DFT results

DFT (LDA) run on polydymite (trinickel tetrasulfide), neutral native S interstitial (S_{i}), periodic cell with 28 atoms finished: DOS near EF (about ±0.4 eV) = 0.590 states/eV per atom
DFT-PBE run on TiAl2, (010) film, about 12 Å thick, with Si for the outermost Al finished: DOS near EF (about ±0.2 eV) = 0.530 states/eV per atom
DFT-PBE run on Fe4Co (R-3m), (0001) surface, 8.2 Å film finished: mean distance to the closest neighbouring atom = 2.374 Å, z_max − z_min of the slab's atomic positions = 7.125 Å, min. internuclear distance = 2.336 Å
DFT-r2SCAN run on (001) cotunnite hafnium dioxide surface, 13.0 Å slab finished: calculated electronic band gap = 4.20 eV; vs experiment: bulk HfO2 (monoclinic, P21/c): band gap = 5.8 eV
HSE06@PBE run on (010) monoclinic HZO surface (Pc), 5.0 Å slab finished: IP = 8.39 eV
HSE06@PBE run on (10-10) 4H-silicon carbide surface, H-passivated thin film, t = 10.7 Å finished: calculated lowest direct bandgap = 3.576 eV; vs experiment: bulk SiC (3C, F-43m): smallest direct gap = 6.0 eV (298 K)
DFT-PBE run on defect chalcopyrite zinc indium selenide, neutral In vacancy (V_{In}) (site 2 of 2), -1% biaxial strain in the (001) plane, 35-atom supercell finished: average outward breathing displacement of the defect's nearest neighbours = -0.645 Å, greatest distance moved by any host atom = 0.877 Å
PET-MAD-S 1.6 (machine-learned potential) run on monoclinic In3Ga3Sb2As4 (Cm) finished: bulk modulus B0 = 53 GPa
DFT-PBE run on cubic LiAg2Cd (Fm-3m) finished: length of lattice vector a = 6.614 Å
DFT-r2SCAN run on (11-20) rhombohedral cesium monoxide surface (R-3m), 6.4 Å slab finished: IP = 2.18 eV
HSEsol run on gray As (R-3m) finished: calculated electronic band gap = 0.00 eV; vs experiment: As (grey amorphous): band gap = 1.2 eV (300 K)
PBE+D3(BJ) run on 1T-tantalum(IV) sulfide, atomically thin sheet, 2-layer-thick film finished: cleavage energy = 0.61 J m-2
DFT-PBE run on monoclinic WMoGe2Si2 (Cm), neutral W-on-Mo antisite defect (W_{Mo}), periodic cell with 36 atoms finished: DOS near EF (about ±0.4 eV) = 0.196 states/eV per atom
DFT (LDA) run on PtNi2, (001) film, about 12 Å thick ({110} on the underlying cubic axes) finished: DOS near EF (about ±0.2 eV) = 1.784 states/eV per atom, degree of spin polarisation around EF = -57.95 %, highest spin magnetic moment among all atomic sites = 0.747 μB
DFT-r2SCAN run on SnSi3 (P3m1), neutral Si vacancy (next to 1 Si and 3 Sn), 36-atom cell (remark: doubtful) finished: total magnetic moment per cell = 0.453 μB, highest spin magnetic moment among all atomic sites = 0.092 μB
DFT-PBE run on trigonal KRbAl2Ge2O8 (P3), H incorporated on the O sublattice (H_{O}) (site 3 of 4), 4.17% H doping finished: total magnetic moment per cell = 1 μB, highest spin magnetic moment among all atomic sites = 0.101 μB
MACE-MPA-0 (machine-learned potential) run on orthorhombic ScPb2TaO6 (Amm2), neutral O vacancy (V_{O}) (next to 2 Sc), relative to the pure elements, supercell of 30 atoms finished: formation energy E_f = 4.79 eV
GFN1-xTB (tight binding) run on rhombohedral SnSi3C2Ge2 (R3m) finished: DOS near EF (about ±0.4 eV) = 0.136 states/eV per atom
PBE+D3(BJ) run on hexagonal MoPBr (P6_3mc), atomically thin sheet, 2-layer-thick film finished: cleavage energy = 1.11 J m-2
PBE+D3(BJ) run on Mg2Zn3CdSSe5 (P3m1) finished: effective mass of electrons = 0.13 m0
DFT-PBEsol run on trigonal Mo7RuN8 (P-3m1), Nb incorporated on the Mo sublattice (Nb_{Mo}) (site 3 of 4), 14.3% Nb doping finished: length of lattice vector a = 2.842 Å, unit-cell parameter c = 22.63 Å, average bond length at the dopant site (6 nearest neighbors) = 2.237 Å, ΔV/V (per-atom volumes) = 0.923 %
HSE06@PBE run on Mo3SeS2Te3, atomically thin sheet (remark: doubtful) finished: CBM depth below vacuum = 3.08 eV
WC run on TiWAl (Fmm2) (remark: doubtful: it includes the strain energy of another functional's geometry) finished: heat of formation = -0.16 eV atom⁻¹
DFT (LDA) run on elemental silver, substitutional Mg atom (Mg_{Ag}), on 1 of 27 sublattice sites (remark: doubtful) finished: DOS near EF (about ±0.4 eV) = 0.295 states/eV per atom